Calculated properties

At the r2SCAN+rVV10 level, the band of the antisymmetric Si-H stretch of SiH3 bonded to C (mixed with the antisymmetric Si-H stretch of SiH3 bonded to Si; one mode per cell) at the reacting site after the step Si2H6(g) → SiH3* + SiH3* (at the two atoms of one dimer (bare Si and bare C)) on otherwise H-covered Si(001)-2×1 (2.4 nm² cell) (remark: the product may have lower forms) shows a harmonic wavenumber of 2218 cm-1, an anharmonic wavenumber (Morse estimate) of 2141 cm-1 and a harmonic wavenumber with D in place of H of 1602 cm-1.
According to LAK on r2SCAN geometries, a hydroxyl's H at interstitial H (charge +1) in amorphous indium gallium oxide with an atomic In:Ga ratio of 3:1 (remark: such values missed their lab check, which had only other elements; a learned potential made the glass; some sites aren't minima in HSE06; some sites include a lasting rearrangement of the glass) has a size of the quadrupole coupling C_Q of ²H (mean over 33 sites) of 0.237 MHz, a size of the quadrupole coupling C_Q of ²H (lowest of 33 sites) of 0.135 MHz, a size of the quadrupole coupling C_Q of ²H (highest of 33 sites) of 0.288 MHz, a scatter (1σ) of the size of the quadrupole coupling C_Q of ²H (over 33 sites) of 0.041 MHz, a size of the quadrupole coupling C_Q of ²H (mean over the 9 sites where its O is bonded to 2 In and 1 Ga) of 0.230 MHz and a size of the quadrupole coupling C_Q of ²H (mean over the 17 sites where its O is bonded to 3 In) of 0.233 MHz.
According to r2SCAN+rVV10, the reaction O-AlMe(OiPr)* + NH2 → O-AlMe(OCMe2)* + NH3 (hydrogen abstraction by a radical; following O-H* + AlMe2(OiPr) → O-AlMe(OiPr)* + CH4; the grafted Al is bonded to one O and one OH of the surface) on α-cristobalite SiO2(101) at a hydroxyl coverage of 4.9 nm⁻² (one OH per silanol Si) (lateral cell size 1.63 nm²) (remark: not checked against measurements; depends by tenths of an eV on whether the radical is hydrogen-bonded; depends on whether the radical takes a hydrogen bond; other bonds change too; the saddle may be that of another motion) has a reverse barrier (from the adsorbed products) of 1.10 eV and an overall barrier (largest rise from any state to a later one, desorption included) of 1.15 eV.
According to PBEsol on HSE06 geometries, Hf-site Al neighboring Hf-site Sc in baddeleyite-type HfO2 (charge -1, spin 1/2, about C1 symmetry, nucleus: Hf with 7 O at 2.07 to 2.22 Å, 3.14 Å from the atom with the most spin) (remark: this charge is never the stable one) has a net spin on the atom (in its Voronoi cell) of -0.003 electrons.